Calculations on an O atom (bonded to 1 In and 3 Zn; 3.10 Å from the defect) at interstitial H (charge -1; as H on metal; nearest metals Zn at 1.6 Å, Zn at 1.8 Å, In at 2.7 Å, In at 2.7 Å and Zn at 3.2 Å) in InGaZnO4 (amorphous) with LAK on r²SCAN geometries (remark: such values missed their lab check; a learned potential made the glass; usually not the lowest form at this charge; includes a lasting rearrangement of the glass) yield a ¹⁷O quadrupole coupling constant (C_Q) of 1.15 MHz.